Simulation summary

We ran r²SCAN ΔSCF on r²SCAN+rVV10 geometries on an F atom (in CHF2; bonded to C, and to Hf of the surface) of reacted CF2 (turned into CHF2 (with H from the slab, on Hf and O)) on a-HfO<sub>2</sub> (6.7 OH/nm²) (adsorbed at a surface density of 0.84 × 10¹⁴ per cm²) (remark: its lab check passed, but had no case like this; one small patch, and a learned potential made the glass; other products may be lower) and found that its core-level F 1s binding energy (from the vacuum level of the adsorbate-free surface, calibrated to one measured line) is 690.90 eV.

When an F atom (in HF; bonded to H; accepting 2 H bonds from N, donating an H bond to N) of reacted ClF3 (split into ClF2 (with no bond to the surface) and F (on H)) on AlN(0001) surface with 3/4 of the topmost Al atoms terminated by NH<sub>2</sub> and the remaining 1/4 by NH<sub>3</sub> (adsorbed at a surface density of 1.00 × 10¹⁴ per cm²) is calculated with PBEsol ΔSCF on r²SCAN+rVV10 geometries (remark: its lab check passed, but had no case like this; the slab has an unscreened polarization field; the slab's own field lowers the top's lines by roughly 0.55 eV against the substrate's; other products may be lower), the core-level F 1s binding energy (from the vacuum level of the adsorbate-free surface, calibrated to one measured line) is 687.58 eV.